First-principles data

Task: estimate the r²SCAN result for O interstitial defect in a low-density amorphous InGaZnO4 network (4.75 g cm⁻³) (charge 0, as a peroxide ion, with O bonded to Ga at 1.84 Å, and O bonded to Zn at 1.90 Å, In at 2.18 Å) (remark: a learned potential made the glass).
Answer: r(O–O) 1.484 Å, highest harmonic LVM wavenumber of the defect in a rigid host 904 cm⁻¹ and mean atoms-in-molecules (AIM) charge of that oxygen -0.69 e

Task: estimate the r²SCAN result for an interstitial O2 molecule in amorphous Ga-Zn oxide (Ga:Zn = 1:5) (charge 0, as a triplet O2 molecule, with O bonded to no metal, and O bonded to Zn at 2.38 Å) (remark: a learned potential made the glass).
Answer: r(O–O) 1.217 Å, highest harmonic LVM wavenumber of the defect in a rigid host 1489 cm⁻¹ and mean atoms-in-molecules (AIM) charge of that oxygen -0.07 e

Task: estimate the r²SCAN result for an interstitial O2 molecule in amorphous In-Zn oxide (In:Zn = 1:2) (charge 0, as a triplet O2 molecule, with O bonded to no metal, and O bonded to no metal) (remark: a learned potential made the glass).
Answer: r(O–O) 1.212 Å, highest harmonic LVM wavenumber of the defect in a rigid host 1508 cm⁻¹ and mean atoms-in-molecules (AIM) charge of that oxygen -0.08 e